Within r²SCAN, Ge substituting for Sb in Sc4CuC2Sb [P-6m2] (1 in 4) (remark: doubtful: the cells may differ in a second way, such as a distortion that only some of them made, so their differences needn't come from the stated change) is found to have a density of states N(E) averaged over approximately EF ± 0.4 eV of 0.469 states/eV per atom.
Ga₃AlNi₈Ti₂Sc₂ [Cm] was studied in PBEsol, where its density of states N(E) averaged over approximately EF ± 0.4 eV equals 0.699 states/eV per atom and its energy of mixing ΔE_mix (reference states: ScTiNi₄Al₂ and ScTiNi₄Ga₂, both in space group P6̄m2) equals -0.344 meV atom⁻¹.